At the DFT-HSE06 level, a Si substitutional on Hf next to interstitial O (Si_Hf–O_i) in Hf1 O2 (space group Pca2_1, #29) (remark: some electrons of Si_Hf–O_i(-4) may be the host's own) shows a magnetic moment (q = -4) of 0 μB.